Calculated properties

With TPSS, we obtain for PbSnTe2 (Amm2) (remark: doubtful: it includes the strain energy of another functional's geometry) a formation energy of -0.3 eV/atom.

With TPSS, we obtain for C6 Pb3 Si1 (R3m, no. 160) (remark: doubtful: it includes the strain energy of another functional's geometry) a formation energy of 1.4 eV/atom.

With MS-PBEl, we obtain for Bi1 La2 O4 Te2 Y1 (Amm2, no. 38) a formation energy of -2.4 eV/atom.

With PBEsol, we obtain for Lu1 Pd1 Sn2 (P4/nmm, no. 129) a formation energy of -0.7 eV/atom.

With mBEEF, we obtain for C24H14N2O2Se2 (P2_1/c, no. 14) (remark: doubtful: it includes the strain energy of another functional's geometry) a formation energy of -0.1 eV/atom.

Calculations on Cu1 Sc6 Se1 Te1 (P-62m, no. 189) with HSE06 (remark: doubtful: it includes the strain energy of another functional's geometry) yield a formation energy of -0.7 eV/atom.

Calculations on ordered AgIn0.5Ga0.5Se2 (I-4, no. 82) with r²SCAN yield a formation energy of -0.4 eV/atom.

With LDA, we obtain for Nb1 Ru2 Zn1 (Fm-3m, no. 225) a formation energy of -0.2 eV/atom.

Calculations on ordered Cs0.5K0.5TlSe2 (I4, no. 79) with PBEsol+D3 (remark: doubtful: it includes the strain energy of another functional's geometry) yield a formation energy of -0.8 eV/atom.

Calculations on KHf2PbS6 (C2/c) with MACE-MPA-0 (machine-learned potential) yield a formation energy of -1.2 eV/atom.

With PET-MAD-S 1.6 (machine-learned potential), we obtain for Al4 Ga2 In1 Sb10 Sc3 (C2, no. 5) a formation energy of -0.3 eV/atom.

With PBEsol, we obtain for Br3 Cd3 Sb1 (Pm, no. 6) a formation energy of -0.6 eV/atom.